Computed values

Compound  Space group  Functional  E_f [eV per atom]
La6YSe8  Fm-3m  PET-OMat-S (machine-learned potential)  -2.00